MgSnBr4 (C2/m)
functional: r²SCAN+rVV10
net magnetic moment: 0.00 μB per atom

BeCrN2 (P6_3mc)
functional: r2SCAN meta-GGA
net magnetic moment: 0.00 μB per atom

LuIrSn (F-43m)
functional: r2SCAN meta-GGA
net magnetic moment: 0.00 μB per atom

Cd2Mn5Fe2S10 (P1)
functional: r²SCAN+rVV10
net magnetic moment: 0.00 μB per atom

MgAuGa (P63/mmc)
functional: DFT (PBE)
net magnetic moment: 0.00 μB per atom

TbMg9 (R-3m)
functional: DFT (PBE)
remark: 4f moments left out
net magnetic moment: 0.00 μB per atom

TiVNiBe (F-43m)
functional: r2SCAN meta-GGA
net magnetic moment: 0.75 μB per atom

Rb3NaBe2F8 (P-3m1)
functional: HSE06 hybrid DFT
net magnetic moment: 0.00 μB per atom